Calculations on magnesium at the silicon position complexed with titanium at the silicon position (Mg$_\text{Si}$–Ti$_\text{Si}$) in beta-Si$_{3}$N$_{4}$ (net spin 0 μB at charge 0 and 1 μB at charge -1, in a metastable form at charge -1) with HSE06 hybrid DFT (remark: from an extrapolated curve; such values missed their lab check) yield an E$_{rel}$ (q = 0, from the q = -1 geometry) of 1.69 eV.